DFT results

At the vdW-DF2 level, Cd substituting for In (site 1 of 5) in Cu11In9 (space group P2/m) (1 in 18) shows a density of states within about 0.4 eV of the Fermi level of 0.265 states/eV per atom.